r2SCAN predicts that an O vacancy plus 2 H near the a-SiO2/a-InGaZnO4 heterointerface, model 2 (0.4 Å into the amorphous SiO2 from interface 1) (remark: one site in one model; includes a wider rearrangement of the stack; binding against interstitial H probably comes from the glass's unlike sites, not an attraction; not checked against measurements) has an interstitial-H binding energy (positive if bound) relative to 2 separate H_i 5.0 Å into amorphous SiO2, Fermi energy at the a-InGaZnO4 gap center of 1.40 eV.